Computed values

formula	symmetry	system	method	remark	result
tetragonal HfPd2Cu (110) surface	P4/mmm	7.1 Å film	GGA-PBEsol	-	density of states within about 0.2 eV of the Fermi level 0.363 states/eV per atom
Co8Al	I4/mmm	(001) surface, 3.5 Å film	GGA-PBEsol	-	density of states within about 0.2 eV of the Fermi level 1.190 states/eV per atom; largest spin moment on one atom 1.734 μB
Pt4Cu3	I4/mmm	(100) surface, 6.8 Å film	r2SCAN+SOC	-	density of states within about 0.2 eV of the Fermi level 0.758 states/eV per atom
TiPd2Sn	-	(110)-oriented slab, about 9 Å thick, with Fe for the outermost Pd	GGA-PBEsol	doubtful	density of states within about 0.2 eV of the Fermi level 0.819 states/eV per atom; spin polarisation near the Fermi level -6.77 %; largest spin moment on one atom 1.642 μB
TaPd5Zn4	P4/mmm	(110) surface, 8.0 Å film	vdW-DF2	-	density of states within about 0.2 eV of the Fermi level 0.533 states/eV per atom
Y5RuAg4	-	(101)-oriented slab, about 10 Å thick (on the ordered crystal's own axes)	rev-vdW-DF2	-	density of states within about 0.2 eV of the Fermi level 0.886 states/eV per atom
Au6In2Sn	C2/m	-	HSE	-	density of states within about 0.2 eV of the Fermi level 0.254 states/eV per atom
orthorhombic FePd5	Cmmm	-	GGA-PBEsol	-	density of states within about 0.2 eV of the Fermi level 0.931 states/eV per atom; spin polarisation near the Fermi level -34.36 %; shear modulus (Hill average) 73.92 GPa; Young's modulus (Hill average) 197.6 GPa; largest spin moment on one atom 3.348 μB; Poisson's ratio (Hill average) 0.336
monoclinic MgIn2 (001) surface	C2/c	20.6 Å film	HSE	-	density of states within about 0.2 eV of the Fermi level 0.341 states/eV per atom
trigonal MnFe2Ni (11-20) surface	P3m1	7.3 Å film	MS0	-	density of states within about 0.2 eV of the Fermi level 0.647 states/eV per atom; spin polarisation near the Fermi level -47.68 %; largest spin moment on one atom 4.206 μB
ScTi4Ir5	P4/mmm	(110) surface, 8.3 Å film	r2SCAN+SOC	doubtful	density of states within about 0.2 eV of the Fermi level 0.645 states/eV per atom
tetragonal MoRh2Zn (110) surface	P4/mmm	7.9 Å film	HSE	-	density of states within about 0.2 eV of the Fermi level 0.404 states/eV per atom
monoclinic NbFeSe2	P21/c	two-dimensional (2D) nanosheet, 1 layer	LDA	-	density of states within about 0.2 eV of the Fermi level 0.532 states/eV per atom; spin polarisation near the Fermi level -8.75 %; largest spin moment on one atom 1.914 μB
trigonal CeAl2Ge2 (10-11) surface	P-3m1	9.7 Å film	r²SCAN	-	density of states within about 0.2 eV of the Fermi level 0.859 states/eV per atom; spin polarisation near the Fermi level 63.45 %; largest spin moment on one atom 1.043 μB
Mg3Si2	-	(100) film, about 8 Å thick, with In for the outermost Mg	r²SCAN	-	density of states within about 0.2 eV of the Fermi level 0.275 states/eV per atom
hexagonal CaCuSn	P-62m	-	optB88-vdW	-	density of states within about 0.2 eV of the Fermi level 0.436 states/eV per atom
tetragonal Zr6AuAg (100) surface	I4/mmm	4.5 Å film	HSE	-	density of states within about 0.2 eV of the Fermi level 0.744 states/eV per atom
monoclinic Ta2MoGe2Si4	C2	-	HISS+SOC	-	density of states within about 0.2 eV of the Fermi level 0.197 states/eV per atom
tetragonal Ta5Pd	P4/mmm	-	r2SCAN+rVV10	-	density of states within about 0.2 eV of the Fermi level 0.913 states/eV per atom
hexagonal ZrTiSn (10-10) surface	P-62m	12.9 Å film	r2SCAN+SOC	-	density of states within about 0.2 eV of the Fermi level 0.979 states/eV per atom
Nb2V2CN3	P3m1	-	HSE	-	density of states within about 0.2 eV of the Fermi level 0.258 states/eV per atom
AlB2-type BaGa2 (11-20) surface	-	13.1 Å film	HSE	-	density of states within about 0.2 eV of the Fermi level 0.614 states/eV per atom
tetragonal Mo4Cr (110) surface	I4/m	4.9 Å film	HISS	-	density of states within about 0.2 eV of the Fermi level 0.664 states/eV per atom
rhombohedral AuIn2Sn2Sb (11-20) surface	R-3m	10.7 Å film	WC	doubtful	density of states within about 0.2 eV of the Fermi level 0.540 states/eV per atom
hexagonal Sc3Zr (0001) surface	P63/mmc	5.1 Å film	HSE	-	density of states within about 0.2 eV of the Fermi level 1.232 states/eV per atom
rhombohedral VTi3C3N	R3m	-	LDA	-	density of states within about 0.2 eV of the Fermi level 0.344 states/eV per atom
PtCu6	I4/mmm	-	HISS	-	density of states within about 0.2 eV of the Fermi level 0.221 states/eV per atom
Pd5AgSn3	P63/mcm	(11-20) surface, 7.9 Å film	r2SCAN+rVV10	-	density of states within about 0.2 eV of the Fermi level 0.443 states/eV per atom
orthorhombic Fe5Al6 (001) surface	Immm	17.7 Å film	MGGAC	-	density of states within about 0.2 eV of the Fermi level 0.552 states/eV per atom; spin polarisation near the Fermi level -37.67 %; largest spin moment on one atom 2.587 μB
tetragonal BaAu2AgGa (100) surface	I-4m2	8.9 Å film	SCAN+rVV10	doubtful	density of states within about 0.2 eV of the Fermi level 0.414 states/eV per atom
tetragonal Ta4FeZn (101) surface	P4/mcc	3.9 Å film	r²SCAN	-	density of states within about 0.2 eV of the Fermi level 1.056 states/eV per atom
tetragonal Y8Ti (101) surface	I4/mmm	8.8 Å film	r2SCAN+D3(BJ)-ATM+SOC	-	density of states within about 0.2 eV of the Fermi level 1.629 states/eV per atom